Q: What does r²SCAN with hybrid band edges give for the interface between a-P0.8Hf0.2O2.4 and GaN (remark: a learned potential made the glass; this method failed a lab check: barrier for electrons)?
A: The conduction band offset (P0.8Hf0.2O2.4 minus GaN) is 4.826 eV.

Q: What does r²SCAN with HSE06 band edges give for TiIr3 in contact with SiGe(001) (remark: this method failed its lab check)?
A: The electron barrier height is 0.78 eV and the hole barrier height is 0.26 eV.

Task: estimate the r²SCAN with HSE06 band edges result for ScPd in contact with 4H-SiC(000-1) (remark: this method failed its lab check).
Answer: electron barrier height 1.57 eV and hole barrier height 1.56 eV

Q: What does r²SCAN with hybrid band edges give for the interface between a-Al0.6Lu0.4O1.5 and GaSb (remark: a learned potential made the glass; this method failed its lab check)?
A: The conduction band offset (Al0.6Lu0.4O1.5 minus GaSb) is 2.357 eV and the valence band offset (barrier for holes from GaSb into Al0.6Lu0.4O1.5) is 3.603 eV.